Calculated properties

At the PBEsol0 level, CdGaAsSe [R3m] shows a calculated minimum direct band gap of 1.591 eV.
At the GGA-PBEsol level, NaSnP [R3m] shows a bulk elastic modulus of 32 GPa.
At the LDA level, CdZn₄SeTe₄ [Imm2] shows a m_e* of 0.08 m_0.
According to r²SCAN, Ca₂PdSi [Amm2] has a formation energy of -0.66 eV/atom.